{"compound": "monoclinic CaGe₄O₉", "space_group": "C2, monoclinic", "method": "r2SCANh", "static relative permittivity": 11.2}